First-principles data

| Crystal | Symmetry | Case | Method | e²qQ/h for ¹¹B [MHz] | Integrated spin magnetization in the atom's Voronoi volume [electrons] |
|---|---|---|---|---|---|
| h-boron nitride | P6₃/mmc, No. 194 | complex formed by a substitutional oxygen impurity at the nitrogen site and a substitutional oxygen impurity at the nitrogen site (ON–ON), at the measured lattice, charge -1, spin 1/2, about C1 symmetry, nucleus: B with 2 N at 1.45 to 1.48 Å and 1 B at 1.63 Å, 1.63 Å from the atom with the most spin | r²SCAN on HSE06 geometries | 3.27 | 0.212 |